Within r2SCAN meta-GGA, the (110) face of Fe1 Mn1 Sn1 Ta1 [F-43m] (thickness t = 8.6 Å) is found to have a magnetic moment of 1.23 μB/atom. V_H^0 (next to 1 S) in Cs2 H2 S1 Se1 [P1] (supercell of 36 atoms) was studied in HSE06 hybrid DFT, where its mean outward shift of the defect site's first shell of neighbours equals -0.040 Å and its largest shift of a host atom equals 3.033 Å. Bi_Sb (next to 4 Al) in Al3 In1 P2 Sb2 [R3m] (substituted fraction x = 1/8) was studied in DFT-LDA, where its calculated widest gap near the Fermi level equals 0.270 eV and its calculated gap between filled and empty levels equals 0.270 eV. Within r2SCAN meta-GGA, MnPt3Al2 [P4/mmm] is found to have a density of states within about 0.4 eV of the Fermi level of 0.301 states/eV per atom and a largest spin moment on one atom of 4.199 μB. The (10-10) face of Mg1 Y1 Zn1 [P-62m] (thickness t = 19.3 Å) was studied in r2SCAN meta-GGA, where its density of states within about 0.2 eV of the Fermi level equals 0.830 states/eV per atom. Within HSE06 hybrid DFT, Bi substituting for Sn (next to 1 Ge and 3 Sn) in Sn2GeSi [P63mc] (1 in 16) is found to have a density of states within about 0.4 eV of the Fermi level of 0.199 states/eV per atom. Co2 Ga1 Ta1 [Fm-3m] was studied in DFT-LDA, where its magnetic moment equals 0.34 μB/atom. Cl_S in S4 Ti5 [I4/m] (substituted fraction x = 1/12) was studied in SOGGA, where its density of states within about 0.4 eV of the Fermi level equals 0.722 states/eV per atom. Within DFT (PBEsol), Cs1 F1 Sr1 Te1 [P4/nmm] is found to have a formation energy of -2.03 eV/atom. Within r2SCAN meta-GGA, the (100) face of Hf1 Pt2 Sc1 Sr1 [I-4m2] (thickness t = 9.1 Å) is found to have a surface energy of 1.37 J/m2. Se_Te in Ag1 Lu1 Te2 [P-3m1] (substituted fraction x = 1/18) was studied in r²SCAN+D3(BJ)-ATM, where its substitution energy equals -0.65 eV. Within r²SCAN+SOC, a (100) film of La2ScGe2 (about 8 Å thick (on the ordered crystal's own axes), with Ce for the outermost La) is found to have a density of states within about 0.2 eV of the Fermi level of 0.672 states/eV per atom, a largest spin moment on one atom of 1.190 μB and a largest orbital moment on one atom, in size of 0.228 μB. Within MS-B86bl, O_i^0 in O3 Pb1 Zr1 [P21/c] (relative to the pure elements, supercell of 40 atoms) (remark: doubtful: it includes the strain energy of another functional's geometry) is found to have a formation energy of 1.22 eV. Within HISS, the (100) face of Au1 V8 [I4/mmm] (thickness t = 13.3 Å) is found to have a calculated band gap of 0.00 eV. A neutral Pt vacancy (next to 2 Pt and 8 Ti) in Ti3Pt5 [P4/mmm] (32-atom cell) was studied in DFT-LDA, where its density of states within about 0.4 eV of the Fermi level equals 0.585 states/eV per atom. Co_Ga (6-fold site) in a sheet of Ga2 S3 (substituted fraction x = 1/16) was studied in r2SCAN meta-GGA (remark: doubtful), where its electron affinity equals 4.96 eV. Within vdW-DF-C09, an isolated sheet of Hf2 S8 Sn1 V1 [P2/m] (1 layer thick) is found to have a density of states within about 0.2 eV of the Fermi level of 0.346 states/eV per atom, a spin polarisation near the Fermi level of 98.16 % and a largest spin moment on one atom of 1.087 μB. Bi3 Se2 Te2 [C2/m] was studied in r2SCAN meta-GGA, where its volume equals 33.9 Å³/atom. MnV3Cr3Ru [Pmmm] was studied in AM05 (remark: doubtful: it includes the strain energy of another functional's geometry), where its formation energy equals -0.15 eV/atom. Ag1 Bi1 La2 [P4/mmm] was studied in optB88-vdW, where its density of states within about 0.4 eV of the Fermi level equals 0.838 states/eV per atom. Within N12, Ir_Cu (site 2 of 2) in famatinite-type Cu3AsSe4 (substituted fraction x = 1/12) is found to have a density of states within about 0.4 eV of the Fermi level of 0.393 states/eV per atom. Within HSE06 hybrid DFT, a (0001) surface slab of Cu1 Zn6 Zr2 (~11 Å thick, indexed on the ordered crystal's axes, outermost Zn replaced by Ag) is found to have a calculated band gap of 0.00 eV. Within SG4, Vac_V^0 (14-fold site) in Al2 C1 V6 [Immm] (supercell of 36 atoms) is found to have a density of states within about 0.4 eV of the Fermi level of 0.833 states/eV per atom. Within HSEsol, O2 Zn1 Zr4 [P21/m] is found to have a density of states within about 0.4 eV of the Fermi level of 0.380 states/eV per atom. A (10-10) surface slab of Cu2 Ti1 (~7 Å thick) was studied in HSE06 hybrid DFT, where its calculated band gap equals 0.00 eV. Within DFT-LDA, the (100) face of Ir1 Si3 Y1 [I4mm] (thickness t = 6.2 Å) is found to have a density of states within about 0.2 eV of the Fermi level of 0.409 states/eV per atom. Within r2SCAN meta-GGA, Pb substituting for Mg in Ba2MgAu [R3m] (1 in 7) is found to have a substitution energy of -0.88 eV. A neutral Cu-on-Zn antisite (next to 7 Cu, 1 Pt and 4 Zn) in PtCu5Zn6 [Immm] (36-atom cell, from the pure elements) was studied in r2SCAN meta-GGA (remark: doubtful: it relaxed to a cell whose proportions differ from the given one's by over 8%), where its formation energy equals 0.27 eV. Within BEEF-vdW, V_Cu^0 in Al1 Cu3 La2 [P63/mmc] (relative to the pure elements, supercell of 36 atoms) (remark: doubtful: it includes the strain energy of another functional's geometry) is found to have a formation energy of 1.10 eV. Within HSE06 hybrid DFT, Al2 Ni1 Sr1 [R-3m] is found to have a density of states within about 0.4 eV of the Fermi level of 0.559 states/eV per atom. Within Tersoff (force field), C1 Si2 [I-4m2] (remark: doubtful: it relaxed to a cell whose proportions differ from the given one's by over 8%) is found to have a volume of 12.7 Å³/atom. The (100) surface of KEuPdO3 [C2/m] (12.6 Å film) was studied in DFT (PBEsol), where its mean distance to the nearest neighbour equals 2.165 Å, its distance between the film's outermost nuclei equals 10.38 Å and its shortest distance between two atoms equals 1.959 Å.